Computed values

Ge1 Hf1 Ir1 Li1 (F-43m) by PET-OMat-S (machine-learned potential) => B_0 153 GPa
C1 Ti3 Zn1 (P6_3/mmc) by r2SCAN+D3(BJ)-ATM => average DOS within approximately ±0.2 eV of the Fermi level 0.729 states/eV per atom